DFT results

Task: estimate the BEEF-vdW result for the (100) facet of tetragonal CuPd7P2 (space group I4/mmm, no. 139) (5.8-Å-thick slab).
Answer: work function Φ 4.90 eV

Task: estimate the r2SCAN+SOC result for the (100) surface of Pd3Se (space group Cmcm) (7.7 Å film).
Answer: work function Φ 4.20 eV

Task: estimate the r2SCAN meta-GGA result for the (001) surface of VPt5Ni6 (space group Immm) (16.9 Å film).
Answer: work function Φ 5.17 eV

Task: estimate the DFT (PBEsol) result for the (100) facet of tetragonal SnNi2Tb2 (space group P4/mbm, no. 127) (3.6-Å-thick slab).
Answer: work function Φ 2.78 eV

Q: What does HSE06 hybrid DFT give for the (110) facet of tetragonal Au2SrGe2 (space group P4/nmm, no. 129) (4.4-Å-thick slab)?
A: The work function Φ is 3.26 eV.

Q: What does HSE06 hybrid DFT give for a (001) film of Au2Ga5 (about 10 Å thick (on the ordered crystal's own axes), with Cu for the outermost Au)?
A: The work function Φ is 4.20 eV.

Task: estimate the DFT (PBEsol) result for the (10-10) surface of Hf2Co3Ge (space group P63/mmc) (12.9 Å film).
Answer: work function Φ 4.14 eV

Task: estimate the DFT (PBEsol) result for the (11-20) facet of rhombohedral LaBaTe2 (space group R-3m, no. 166) (9.3-Å-thick slab).
Answer: work function Φ 2.74 eV

Task: estimate the r2SCAN meta-GGA result for the (11-20) facet of hexagonal Al2AgPtTi2 (space group P-6m2, no. 187) (6.6-Å-thick slab).
Answer: work function Φ 4.73 eV

Q: What does TASK give for the (10-10) facet of rhombohedral silver aluminum diselenide (AgAlSe2) (space group R-3m, no. 166) (4.3-Å-thick slab) (remark: doubtful)?
A: The work function Φ is 5.32 eV.

Q: What does r2SCAN+SOC give for the (101) facet of tetragonal InAgBa4 (space group P4/mmm, no. 123) (7.9-Å-thick slab)?
A: The work function Φ is 2.37 eV.

Q: What does DFT (PBEsol) give for the (110) facet of monoclinic Al3Ga7 (space group C2/m, no. 12) (15.3-Å-thick slab)?
A: The work function Φ is 4.30 eV.

Q: What does HLE17 give for the (10-10) facet of rhombohedral HgCd2O3 (space group R-3m, no. 166) (4.9-Å-thick slab) (remark: doubtful: the run may have ended in a false, metastable or unconverged electronic or spin state)?
A: The work function Φ is 5.99 eV.

Task: estimate the DFT (PBEsol) result for the (11-20) surface of RuRh2Co (space group R-3m) (6.6 Å film).
Answer: work function Φ 4.54 eV

Q: What does DFT (PBEsol) give for the (110) facet of tetragonal Mg2Ba3 (space group P4/mmm, no. 123) (12.1-Å-thick slab)?
A: The work function Φ is 2.51 eV.

Q: What does DFT-LDA give for the (110) facet of tetragonal RhW (space group P4/mmm, no. 123) (11.6-Å-thick slab)?
A: The work function Φ is 4.87 eV.

Task: estimate the AM05 result for the Y_Zr defect in a sheet of SnZrSe4 (1 of 4 replaced) (remark: doubtful).
Answer: work function Φ 6.13 eV

Task: estimate the r2SCAN+D3(BJ)-ATM result for the (010) surface of Zr3TaN2 (space group Cmcm) (11.0 Å film).
Answer: work function Φ 3.62 eV

Task: estimate the optPBE-vdW result for the (100) surface of CrB-type YGe (space group Cmcm) (4.2 Å film).
Answer: work function Φ 3.83 eV

Q: What does r2SCAN+D3(BJ) give for the (11-20) facet of hexagonal SnAgNb4C2 (space group P-6m2, no. 187) (6.3-Å-thick slab)?
A: The work function Φ is 3.71 eV.

Task: estimate the optB88-vdW result for the (11-20) facet of rhombohedral Al4RhYGe2 (space group R-3m, no. 166) (6.1-Å-thick slab).
Answer: work function Φ 4.55 eV

Task: estimate the DFT (PBEsol) result for a (110) slab of AlZr3N (thickness ≈ 10 Å, In substituted for the outermost Al).
Answer: work function Φ 3.45 eV

Q: What does r2SCAN meta-GGA give for the (11-20) facet of hexagonal AlGaPd2Mg4 (space group P-6m2, no. 187) (4.4-Å-thick slab)?
A: The work function Φ is 3.88 eV.

Q: What does r2SCAN+rVV10 give for the (101) facet of tetragonal PdTa5 (space group P4/mmm, no. 123) (12.4-Å-thick slab)?
A: The work function Φ is 3.76 eV.

Task: estimate the MVS result for a (11-20) film of TiAuAl (about 9 Å thick).
Answer: work function Φ 4.63 eV

Task: estimate the BLYP result for the (100) facet of tetragonal ZrCuP2 (space group P4/nmm, no. 129) (8.9-Å-thick slab).
Answer: work function Φ 3.98 eV

Task: estimate the DFT (PBEsol) result for the (110) surface of SrCa2Au (space group P4mm) (8.0 Å film).
Answer: work function Φ 2.74 eV

Q: What does DFT (PBEsol) give for the (010) facet of monoclinic Ni4Co2La3 (space group C2/m, no. 12) (5.9-Å-thick slab) (remark: doubtful: the cell isn't fully relaxed)?
A: The work function Φ is 3.32 eV.

Q: What does DFT (PBEsol) give for the (101) facet of tetragonal AlAu4Y5 (space group P4/mmm, no. 123) (10.5-Å-thick slab)?
A: The work function Φ is 3.66 eV.

Q: What does HSE06 hybrid DFT give for the (010) surface of LaYPt2 (space group Amm2) (5.7 Å film)?
A: The work function Φ is 3.29 eV.

Task: estimate the HSE06 hybrid DFT result for the (101) facet of tetragonal AlZr4As (space group P4/mcc, no. 124) (6.3-Å-thick slab).
Answer: work function Φ 3.49 eV

Q: What does r2SCAN+SOC give for the (10-10) facet of hexagonal InPtSr (space group P-62m, no. 189) (19.7-Å-thick slab)?
A: The work function Φ is 2.51 eV.